Task: estimate the HSE06 ΔSCF on r2SCAN+rVV10 geometries result for a surface Hf atom (bonded to 6 O, and to F of the adsorbate; 1.6 Å below the adsorbate-free surface's top heavy atom; one of 3 alike) beside the adsorbed product of the step WF5* → WF4* + F* (earlier: WF6 dissociates at its bond to F) on clean monoclinic HfO2(-111) slab (coverage 0.76 per nm²) (remark: its lab check passed, but had no case like this; its calibration, in a metal, may not carry over; the product may have lower forms; less sure for a transition metal in a compound).
Answer: core-level Hf 4f7/2 binding energy (from the vacuum level of the adsorbate-free surface, calibrated to one measured line) 21.78 eV